Calculated properties

PBEsol+DMFT gives VMo2PtSe8 [P2/m] a largest long-lived d-shell local moment in the paramagnetic state of 1.432 Bohr magnetons, a max. d-shell μ_inst of 2.185 Bohr magnetons and a quasiparticle mass enhancement factor m*/mb of 2.379.
PBEsol+DMFT gives YTi2Ge4 [Immm] (on the lattice of YSc2Ge4) a largest long-lived d-shell local moment in the paramagnetic state of 0.193 Bohr magnetons, a max. d-shell μ_inst of 1.671 Bohr magnetons and a quasiparticle mass enhancement factor m*/mb of 1.168.
PBEsol+DMFT predicts that Y5Ti3N8 [R-3m] (-0.8% axial strain in the [1-100] direction) has a largest long-lived d-shell local moment in the paramagnetic state of 0.083 Bohr magnetons, a max. d-shell μ_inst of 1.362 Bohr magnetons and a quasiparticle mass enhancement factor m*/mb of 1.121.
PBEsol+DMFT gives Co4AsP3S4 [Cm] a largest long-lived d-shell local moment in the paramagnetic state of 0.074 Bohr magnetons and a max. d-shell μ_inst of 1.312 Bohr magnetons.
PBEsol+DMFT predicts that LaNi2GeSb [P4/nmm] has a largest long-lived d-shell local moment in the paramagnetic state of 0.065 Bohr magnetons, a max. d-shell μ_inst of 0.988 Bohr magnetons and a quasiparticle mass enhancement factor m*/mb of 1.224.
PBEsol+DMFT predicts that Co6BSnPb [F-43m] has a largest long-lived d-shell local moment in the paramagnetic state of 0.363 Bohr magnetons, a max. d-shell μ_inst of 1.447 Bohr magnetons and a quasiparticle mass enhancement factor m*/mb of 1.713.
PBEsol+DMFT predicts that Re5Ni [P4/mmm] has a largest long-lived d-shell local moment in the paramagnetic state of 0.108 Bohr magnetons, a max. d-shell μ_inst of 1.068 Bohr magnetons and a quasiparticle mass enhancement factor m*/mb of 1.084.
PBEsol+DMFT predicts that Ba3Ta2CrO9 [P-3m1] (+1% axial strain in the [0001] direction) has a largest long-lived d-shell local moment in the paramagnetic state of 2.791 Bohr magnetons and a max. d-shell μ_inst of 2.945 Bohr magnetons.